{"formula": "In4GaAsN4", "sg": "Cm", "xc": "PET-OMat-S (machine-learned potential)", "shear modulus (Hill average) [GPa]": 47.55, "Young's modulus (Hill average) [GPa]": 123.4, "highest zone-centre vibration of the computed cell [cm⁻¹]": 567.8, "energy of mixing from GaIn4N5 and GaIn4As5 in the Imm2 structure [meV/atom]": 93.12, "Poisson's ratio (Hill average)": 0.297, "Vickers hardness (empirical estimate) [GPa]": 7.181}
{"formula": "ZrSe2", "sg": "R-3m", "xc": "rVV10", "highest zone-centre vibration of the computed cell [cm⁻¹]": 241.7}
{"formula": "MnPt7", "sg": "I4/mmm", "xc": "PBEsol", "energy of formation [eV per atom]": -0.2}
{"formula": "PbGe3Si2N8", "sg": "R3m", "xc": "AFQMC", "cohesive energy [eV/atom]": 4.699}
{"formula": "Al3NiCo2", "sg": "P4/mmm", "case": "lattice fixed to that of Co2PtAl3", "xc": "LDA", "density of states within about 0.2 eV of the Fermi level [states/eV per atom]": 0.395}
{"formula": "Cu2LaMg", "sg": "P6_3/mmc", "xc": "r2SCAN", "remark": "doubtful: it relaxed to a cell whose proportions differ from the given one's by over 8%", "volume [Å³ per atom]": 21}
{"formula": "Ag2RuW", "sg": "Ama2", "xc": "vdW-DF-cx", "remark": "doubtful: it includes the strain energy of another functional's geometry", "energy of formation [eV per atom]": 0.5}
{"formula": "In3AlSb2As2", "sg": "C2", "case": "at 0.5 GPa", "xc": "HSE06", "lowest optical phonon at the zone centre (negative if imaginary) [cm⁻¹]": 52.71}
{"formula": "Gd2Si2O7", "sg": "C2/m", "xc": "PBEsol+U", "remark": "doubtful", "hole mass (harmonic mean over directions) [m_e]": 2.335}
{"formula": "AlHg2CuTe4", "sg": "I-42m", "xc": "r2SCANh+SOC", "calculated band gap [eV]": 0.8}
{"formula": "Pt3V2", "sg": "I4/mmm", "xc": "PBEsol", "lowest optical phonon at the zone centre (negative if imaginary) [cm⁻¹]": 72.94}
{"formula": "CaSO2", "sg": "Aea2", "xc": "r2SCAN", "mean electron mass [electron masses]": 2.37}
{"formula": "PdRb2H4", "sg": "P4_2/mnm", "xc": "PBEsol", "energy of formation [eV per atom]": -0.3}
{"formula": "WTeCl4", "sg": "P-1", "xc": "rev-vdW-DF2", "energy of formation [eV per atom]": -0.9}
{"formula": "Ga2Sc6N", "sg": "Fm-3m", "case": "+1% equibiaxial strain in (001)", "xc": "r2SCAN", "density [g/cm³]": 4.113, "mean distance to the nearest neighbour [Å]": 2.374, "shortest distance from Ga to its first shell of neighbours [Å]": 3.105, "longest distance from Ga to its first shell of neighbours [Å]": 3.133, "strain normal to the (001) plane [%]": -0.837}
{"formula": "Zn2La3Ba", "sg": "P4mm", "xc": "r2SCAN", "shear modulus (Hill average) [GPa]": 17.66, "Young's modulus (Hill average) [GPa]": 43.68, "elastic constant C11 [GPa]": 53.89, "elastic constant C12 [GPa]": 21.91, "elastic constant C13 [GPa]": 14.07, "elastic constant C33 [GPa]": 43.86}
{"formula": "WPtSrO6", "sg": "P312", "xc": "HSE06", "volume [Å³ per atom]": 14}
{"formula": "ZnHf2N", "sg": "R-3m", "case": "+1.2% equibiaxial strain in (0001)", "xc": "PBEsol", "lowest optical phonon at the zone centre (negative if imaginary) [cm⁻¹]": 114.9}
{"formula": "MoSTe", "sg": "Cm", "case": "+3% uniaxial strain along [010]", "xc": "r2SCAN+rVV10", "energy relative to the unstrained cell [meV/atom]": 8.812, "uniaxial stress, positive in tension [GPa]": 4.093}
{"formula": "Hf3BN", "sg": "R3m", "xc": "HSE06", "remark": "doubtful: it includes the strain energy of another functional's geometry", "energy of formation [eV per atom]": -0.9}
{"formula": "Pd2WTi3", "sg": "Cmmm", "case": "P = 3 GPa", "xc": "PBEsol", "density of states within about 0.2 eV of the Fermi level [states/eV per atom]": 0.926}
{"formula": "CdMgO2", "sg": "R-3m", "xc": "HLE16", "mean electronic relative permittivity": 3.720, "long-wavelength refractive index (mean over directions)": 1.929, "birefringence (extraordinary less ordinary index)": 0.036}
{"formula": "NbTaMg4N6", "sg": "Cm", "case": "P = 7.5 GPa", "xc": "PBEsol", "volume [Å³ per atom]": 12}
{"formula": "Sn2Ir", "sg": "I4/mcm", "case": "lattice fixed to that of CoSn2", "xc": "r2SCAN", "density of states within about 0.2 eV of the Fermi level [states/eV per atom]": 0.275, "Drude plasma energy (mean over directions) [eV]": 5.729, "Drude plasma energy (in the basal plane) [eV]": 6.239, "Drude plasma energy (along c) [eV]": 4.537, "resistivity times mean free path, ρλ (mean over directions) [10⁻¹⁶ Ω m²]": 14.70, "resistivity times mean free path, ρλ (in the basal plane) [10⁻¹⁶ Ω m²]": 13.03}